At the PBE0-D3(BJ)//ωB97X-D3(BJ) level, the gas-phase dissociation Pt(CO)2(NCMe) → Pt(CO)(NCMe) + CO (NCMe: acetonitrile) (remark: not checked against measurements) shows a bond dissociation energy at 0 K of 0.79 eV.

According to r2SCAN on HSE06 geometries, Ge on Si's site next to interstitial H in β-Si3N4 (P63/m) (charge 0, spin 1/2, about Cs symmetry, nucleus: N with 2 Si at 1.72 Å and 1 Ge at 1.85 Å, 1.85 Å from the atom with the most spin) (remark: this charge is never the stable one) has a quadrupole coupling eQVzz/h of ¹⁴N of -1.92 MHz and a net spin on the atom (in its Voronoi cell) of 0.143 electrons.

At the optB88-vdW//rev-vdW-DF2 level, HCOO(ads) on Ru(0001) (A = 1.02 nm²) shows a mean formation energy per adsorbate (9.8 per nm², against H2O(g), CH4(g) and H2(g)) of 1.05 eV.

At the ωB97M-V//r2SCAN+rVV10 level, the reaction O-[C3H9Si]* + Hf(NMe2)4 → O-Hf(NMe2)3* + [C3H9Si]NMe2 (Hf(NMe2)4 = tetrakis(dimethylamido)hafnium) at a full inhibitor layer of (diethylamino)trimethylsilane (bound by SiMe3(NEt2) + H* → SiC3H9* + C4H11N; 2.5 per nm²) on a-HfO2 with a surface OH coverage of 6.7 per nm² (supercell area of 1.19 nm²) (remark: not checked against measurements; one patch of a glass that a learned potential made; other bonds change too) shows a reaction energy (from the separated reactants to the adsorbed products) of -0.44 eV and a reaction energy (from the separated reactants to the separated products) of -0.17 eV.

According to HSE06 (relaxed in HSE06), Cl on O's site in amorphous InGaZnO4 of low density (5.24 g/cm³) (mean over sites, Fermi level at the conduction band minimum, against ½Cl2 and ½O2) (remark: a learned potential made the glass; not checked against measurements) has a formation energy (charge +1) of 1.62 eV.

According to r2SCAN + defect scattering theory, substitutional Cl (Cl_Ni) in the off-centre configuration in nickel silicide NiSi (Pnma, #62) (remark: not checked against measurements; a host atom left its site as it relaxed) has a residual resistivity in the dilute limit (averaged over directions) of 30.2 μΩ cm per at.%, a residual resistivity in the dilute limit (along a) of 17.3 μΩ cm per at.%, a residual resistivity in the dilute limit (along b) of 30.1 μΩ cm per at.% and a residual resistivity in the dilute limit (along c) of 43.3 μΩ cm per at.%.

According to LDA, polar orthorhombic (Pca21) HfO2 with Ti on 12.5% of the cation sites ((001) film at 0% biaxial strain, one quasi-random Hf28Ti4O64 cell, single domain, axis 1 the long one and 3 along the polarization as counted from fluorite) (remark: not checked against measurements) has an elastic constant C44 of 91 GPa, an elastic constant C55 of 94 GPa and an elastic constant C66 of 139 GPa.

According to harmonic transition-state theory on r2SCAN+rVV10//rev-vdW-DF2, the C–C scission step star-C4* → CCC* + C* on the Si-terminated (110) facet of Mo3Si (star-C4: three bare carbon atoms around a fourth) (remark: the same calculation in rev-vdW-DF2 missed its lab check on barriers; the surface itself rearranges) has a log10 of the forward rate constant in s⁻¹ (200 °C) of 10.7, a log10 of the forward rate constant in s⁻¹ (300 °C) of 11.1, a log10 of the forward rate constant in s⁻¹ (400 °C) of 11.5 and a log10 of the backward rate constant in s⁻¹ (300 °C, per site at unit coverages) of 5.7.

According to ωB97M-V//r2SCAN+rVV10, the reaction Zr(py)* + pyridine(g) → Zr(py)2* (py = pyridine) at a top Zr atom (originally bonded to already come out onto the surface, 6.4 Å from its site, and has 6 F) on ZrO2(-111) (monoclinic, fluorinated surface, 18.0 F/nm²) (after surface restructuring, in a cell of 1.33 nm²) (remark: not checked against measurements; crowded by its periodic images; includes a rearrangement of the surface; the surface has many rebuilt forms, and lower ones may exist; the surface is metastable, as it has a lower form) has a reaction energy of the ligand's uptake of -1.84 eV.

At the PW6B95-D3(BJ)//ωB97X-D3(BJ) level, the reactant complex of the gas-phase oxidative addition RhCl(PF3) + CH4 → RhH(CH3)Cl(PF3) (triplet) (remark: not checked against measurements; a structure keeps a stray imaginary mode) shows an enthalpy at 298 K relative to the separated reactants of -10.8 kJ/mol.

At the PBEsol ΔSCF on r2SCAN+rVV10 geometries level, a surface Al atom (bonded to 3 O, and to C of the adsorbate; 0.4 Å above the adsorbate-free surface's top heavy atom) beside intact adsorbed ZnEt2 on bare α-Al2O3 (0001) substrate (adsorption density 0.73 nm⁻²) (remark: its lab check passed, but had no case like this; its calibration, in a metal, may not carry over; at best metastable, as a reacted form is lower) shows a core-level Al 2p3/2 binding energy (from the vacuum level of the adsorbate-free surface, calibrated to one measured line) of 78.47 eV.

According to ωB97M-V//r2SCAN+rVV10, SiMe3(NHSiMe3) adsorbed on α-cristobalite SiO2(101) with 4.9 Si-CH3 per nm² (coverage 0.61 per nm², intact) (remark: not checked against measurements) has an adsorption energy (negative if bound) of -0.56 eV.

At the TASK on r2SCAN geometries level, Bi-doped Si (Fd-3m, 7.7×10²⁰ cm⁻³, 1.56 at.% substitutional Bi) (periodic dopants in charge state q = 0, undoped lattice parameters from r2SCAN, w/o SOC) (remark: the same calculation in HSE06 missed its lab check) shows a computed change in the band gap on doping (between the host-like band edges) of -0.089 eV.

According to B2GP-PLYP-D3(BJ)//ωB97X-D3(BJ), the loss of H⁻ from AsH2Cl on gas-phase electron attachment to leave neutral AsHCl (remark: not checked against measurements) has a thermochemical threshold energy at 0 K of 2.34 eV.

According to r2SCAN-D4//ωB97X-D3(BJ), the product complex of the gas-phase reaction Hf(N(CH3)2)3Cp + HOSiH2OSiH2OH → Hf(OSiH2OSiH2OH)(N(CH3)2)3 + CpH (singlet; second reactant: a molecular model of a pair of neighbouring silanols; surface modeled: silica) (remark: not checked against measurements) has an enthalpy at 298 K relative to the separated reactants of -78.2 kJ/mol.

According to r2SCAN+rVV10, the reaction Hf(NMe2)4 → C8H23HfN4* + H* (by C-H scission; Hf(NMe2)4 = tetrakis(dimethylamido)hafnium) at a full inhibitor layer of ethanol (bound by EtOH → C2H5O* + ½ H2; 6.7 per nm²) on bare W(110) surface (supercell area of 1.48 nm²) (remark: an unconfirmed saddle; the inhibitors move aside, over an unknown barrier) has a reacting C-H distance at the transition state of 1.79 Å, a reacting H-W distance at the transition state of 2.16 Å and a reacting C-W distance at the transition state of 3.10 Å.

According to r2SCAN+rVV10, polar orthorhombic (Pca21) Hf0.5Zr0.5O2 with Ni on 9.38% of the cation sites and compensating vacancies on 4.69% of the O sites (stress-free, one quasi-random Zr15Hf14Ni3O61 cell, uniform polarization reversal with oxygen crossing the cation planes, through Pbcm) (remark: not checked against measurements) has a switching barrier of 150.9 meV per formula unit, an energy of the reversed state relative to the start, with the dopants left in place of 40.6 meV per formula unit and a spontaneous polarization (half the charge switched along c) of 71.3 μC/cm².

According to transition-state theory on r2SCAN+rVV10, the reaction Si-F + H2 → Si-H + HF of one molecule with one Si-F bond in F-doped silicon oxide (SiOF) with 7 at.% F (amorphous Si36F8O68 model) (one typical 1.59 Å Si–F bond, bonded neighbours: 1 F and 3 O for the target Si, 1 Si for the outgoing F) (remark: not checked against measurements; the glass is a bond-switching model; no tunnelling or back reaction) has a log10 of the prefactor in s⁻¹ (including the zero-point term, 25 °C) of 9.7, a log10 of the rate constant in s⁻¹ (once the molecule is beside the bond, 400 °C) of -10.3, a log10 of the rate per bond in s⁻¹ (in equilibrium with the gas at 1 bar, 400 °C) of -12.9, a log10 of the prefactor in s⁻¹ (including the zero-point term, 400 °C) of 9.7, a log10 of the rate constant in s⁻¹ (once the molecule is beside the bond, 900 °C) of -1.9 and a log10 of the rate per bond in s⁻¹ (in equilibrium with the gas at 1 bar, 900 °C) of -4.5.

According to HSE06 on r2SCAN geometries, a Ga atom (bonded to 4 O; 3.34 Å from the defect) at an O vacancy holding one H (charge +1; as H on metal; the missing O was bonded to 3 In; nearest metals In at 2.1 Å, In at 2.1 Å, In at 2.6 Å, In at 3.3 Å and Zn at 3.5 Å) in In-Ga-Zn oxide (amorphous, 2:1:2 metal atomic ratio) (remark: such values missed their lab check; a learned potential made the glass) has a quadrupole coupling C_Q of ⁷¹Ga of -19.5 MHz.

According to scalar-relativistic r2SCAN, the H + Cd system (two neutral atoms in free space) (lowest state found, a positive value means Cd is the positive end of the dipole) has a dipole moment (0.6 Å apart) of -0.33 D, a dipole moment (0.7 Å apart) of -0.48 D, a dipole moment (0.8 Å apart) of -0.62 D, a dipole moment (0.9 Å apart) of -0.69 D, a dipole moment (1 Å apart) of -0.67 D and a dipole moment (1.1 Å apart) of -0.59 D.

At the scalar-relativistic CCSD(T) level, the Ne + Re system (two neutral atoms in free space) (lowest-energy state found, separate α and β spatial orbitals) (remark: unlike r2SCAN's) shows a net number of unpaired spins (0.6 Å apart) of 1, a net number of unpaired spins (1.2 Å apart) of 1 and a net number of unpaired spins (1.6 Å apart) of 5.

According to r2SCAN-D4//PBE0-D3(BJ), the gas-phase reaction SnCl3(NEt2) → SnCl3(NHEt) + C2H4 (remark: not checked against measurements) has a reaction enthalpy at 298 K of 83.3 kJ/mol.

At the scalar-relativistic r2SCAN level, an isolated pair of neutral I and Os atoms (lowest electronic state found, spin-unrestricted) shows an expectation value of S² (1.5 Å apart) of 0.76, an expectation value of S² (1.6 Å apart) of 3.77, an expectation value of S² (1.8 Å apart) of 3.78, an expectation value of S² (2 Å apart) of 3.78, an expectation value of S² (2.2 Å apart) of 3.79 and an expectation value of S² (2.4 Å apart) of 3.80.

At the r2SCAN+rVV10 level, a 5-atom Al cluster on bare cubic TaN(100), distorted (unreacted with the surface) (remark: this method missed its lab check; a larger cell may hold a lower, longer shape; the slab's magnetism may be an artefact; a soft, vacancy-free slab, unlike the real crystal) shows an energy of the heaped or upright form less the flat-lying form of 0.30 eV.

At the PBE0-D3(BJ)//ωB97X-D3(BJ) level, the gas-phase dissociative ionization e⁻ + TiMeCl → TiCl + CH3⁺ + 2 e⁻ (remark: not checked against measurements) shows a thermochemical threshold energy at 0 K of 12.64 eV.

According to rev-vdW-DF2//r2SCAN+rVV10, GeH4 adsorbed on unsupported graphene (intact molecule, surface coverage 0.77 nm^-2) (remark: not checked against measurements) has an adsorption energy (negative if bound) of -0.21 eV.

According to HSE, oxygen vacancy near the Al2O3/Al0.25Ga0.75N(0001) interface (depth 3.9 Å in a-Al2O3 from interface 2 with the N face (000-1) of Al0.25Ga0.75N, site with 4 Al neighbours) (remark: one site in one model; a lower structure may be missing; this method missed its lab check) has an effective correlation energy U (charge +1) of -1.16 eV.

According to PBE0-D3(BJ)//ωB97X-D3(BJ), the ionizing electron–RhO(OH) collision in the gas phase that yields the RhO cation, a neutral OH fragment and 2 free electrons (remark: not checked against measurements) has a thermochemical threshold energy at 0 K of 11.77 eV.

According to ωB97X-D3(BJ), gaseous Bi(NMe2)3⁺ (doublet, cation of: tris(dimethylamido)bismuth) has a Hirshfeld charge on the Bi atom of 0.69 e, a least positive Hirshfeld charge on one dimethylamido ligand of -0.04 e, a most positive Hirshfeld charge on one dimethylamido ligand of 0.37 e, a Hirshfeld spin population on the Bi atom of 0.00, a lowest Hirshfeld spin population on one dimethylamido ligand of 0.00 and a highest Hirshfeld spin population on one dimethylamido ligand of 0.96.

According to HSE06 on r2SCAN geometries, an O atom (bonded to 4 In; 3.18 Å from the defect) at an O vacancy (charge +2; the missing O was bonded to 3 In; nearest metals In at 2.1 Å, In at 2.2 Å, In at 2.6 Å, In at 2.7 Å and Zn at 3.6 Å) in amorphous In-Ga-Zn oxide (In:Ga:Zn = 3:1:2) (remark: such values missed their lab check; a learned potential made the glass) has a quadrupole coupling C_Q of ¹⁷O of 2.01 MHz.

According to r²SCAN, an O atom (bonded to 2 Ga and 2 Zn; 3.12 Å from the defect) at an O vacancy holding one H (charge +1; as H on metal; the missing O was bonded to 1 In and 3 Ga; nearest metals Ga at 1.6 Å, Ga at 2.3 Å, In at 2.4 Å, Ga at 2.5 Å and Ga at 3.1 Å) in In-Ga-Zn oxide (amorphous, 1:3:2 metal atomic ratio) (remark: not checked against measurements; a learned potential made the glass; without the cell's charged background, about 0.2 eV higher per unit of positive charge; with the core hole its sign may differ) has an initial-state O 1s binding-energy shift (relative to its element's mean in the defect-free film) of 0.81 eV and an initial-state O 1s binding-energy shift (relative to the same atom without the defect) of 0.04 eV.

According to PBEsol + Boltzmann transport, fcc Al(111) coated with a thin Ru film made by melt-and-quench (layer with 29 atoms nm⁻², mean of 2 structures, cell cross-section 111 Å²) (remark: the same calculation in r2SCAN missed its lab check; a learned potential made the layer; so thin a layer can crystallize, which makes the result depend on the cell) has a diffuseness 1 - p of electron scattering (share of drift momentum lost, 0 if specular) of 0.924 and an added resistivity times thickness per surface of a thick film of 8.25 μΩ cm nm.